GaAl2PAs2 in I-4m2
functional: DFT (LDA)
lowest ω_opt(Γ) (< 0 if imaginary): 80.86 cm^-1

CaMg₂Bi₂ in P3̄m1, no. 164, -0.75% (0001) biaxial strain
functional: DFT-HSE06
calculated band gap: 1.18 eV

Ca₂PtSe in P4/mmm, no. 123, constrained to the Ba₂PtSe lattice
functional: DFT-r2SCAN
calculated band gap: 1.09 eV

CaO2 in Immm, at 5 GPa
functional: DFT-r2SCAN
calculated lowest direct band-gap energy E_dir: 2.986 eV